(-111)-oriented β-ZrF4 surface, ligand transfer F* + Zn(C2H5)2 → C2H5* + ZnF(C2H5), which hands C2H5 to a top Zr atom (originally bonded to 6 F), surface area of 1.80 nm² per cell / r2SCAN+rVV10 / QTAIM charge of the reacting Zr atom in the transition state 2.75 e / QTAIM charge of the reacting F atom in the transition state -0.72 e / QTAIM charge of the reacting Zn atom in the transition state 0.96 e / QTAIM charge of the reacting C atom in the transition state -0.49 e
fluorine-terminated m-ZrO2(-111) with a F surface density of 18.0 nm⁻², ligand transfer F* + NbCl5 → Cl* + NbFCl4, which hands Cl to a top Zr atom (originally bonded to 5 F and 3 O), surface area of 1.33 nm² per cell / r2SCAN+rVV10 (remark: the starting site has a lower form; the surface is metastable, as it has a lower form) / QTAIM charge of the reacting Zr atom in the transition state 2.77 e / QTAIM charge of the reacting F atom in the transition state -0.73 e / QTAIM charge of the reacting Nb atom in the transition state 2.50 e / QTAIM charge of the reacting Cl atom in the transition state -0.66 e